Calculated properties

crystal, space group, functional, largest atomic magnetic moment [μ_B], spontaneous magnetization [T], absolute DOS spin polarization at E_F [%]
Fe6C, C2/m, DFT (r2SCAN), 2.54, 2.28, 10